Calculated properties

According to LAK ΔSCF on r2SCAN geometries, a Zn atom (neighbours O at 1.93, 1.95 and 1.99 Å; H at 1.72 Å; nearest metal Zn at 2.85 Å; 1.72 Å from the defect) at an O vacancy holding one H (charge -1; as H on metal; the missing O was bonded to 2 In and 2 Zn; nearest metals Zn at 2.1 Å, In at 2.2 Å, In at 2.3 Å, Zn at 2.3 Å and Ga at 3.4 Å) in InGaZnO4 (amorphous, low density, 5.24 g/cm³) (remark: not checked against measurements; a learned potential made the glass; it may ionize in a larger cell; metals trap two of the electrons, and in HSE06 such forms are almost never as stable as charge +1; without the cell's charged background, about 0.2 eV higher per unit of positive charge) has a Zn 2p chemical shift in binding energy, referenced to the average of all Zn sites in the defect-free film of -0.13 eV.